Computed values

r²SCAN+rVV10 gives C2TaV (P-6m2, hexagonal) (at 3 GPa) a volume of 9.9 Å³ per atom.